crystal; symmetry; system; functional; calculated energy gap [eV]
CuIn; I4/m; (100) surface, 9.4 Å film; HISS; 0.00
CoSb2F12; #2; two-dimensional crystal, 2 layers; HSE06; 4.57
YSn; #11; -; HSE06; 0.00
Sb6S4Te5; #12; -; HISS+SOC; 0.71
CuGaOS; #14; -; HSEsol; 1.09
CaZnIn4; #63; -; GGA-PBEsol; 0.00
MnNiS4; #12; -; GAM; 0.00
RaO; P63/mmc; (11-20) surface, 11.6 Å film; HSE06; 1.89